Crystal	System	Method	Remark	Result
α-cristobalite SiO₂(101) surface with 2.4 OSi(CH3)3 and 2.4 OH groups per nm²	F atom (in C4F6; bonded to C; F-C 1.31 Å; one of 3 alike) of reacted hexafluorobutadiene (turned into C5H3F6 (with CH3 from the slab, on Si)), θ = 0.61 nm⁻²	r²SCAN on r²SCAN+rVV10 geometries	one of several forms of this termination; other products may be lower	Bader charge of F (ground state) -0.66 e; Bader charge of F (with the core hole, counting its charge) 0.06 e; adsorbate's gain of Bader electrons with the core hole (which overstates the charge transfer) 0.16; range of the initial-state F 1s shifts over the like atoms (highest less lowest) 0.56 eV
bare monoclinic HfO2(-111)	F atom (in F5W; bonded to W; F-W 1.86 Å; one of 2 alike) of reacted WF6 (split into F5W (on Hf and O) and F (on Hf)), coverage 0.76 per nm²	r²SCAN on r²SCAN+rVV10 geometries	other products may be lower	Bader charge of F (ground state) -0.58 e; Bader charge of F (with the core hole, counting its charge) 0.06 e; adsorbate's gain of Bader electrons with the core hole (which overstates the charge transfer) 0.34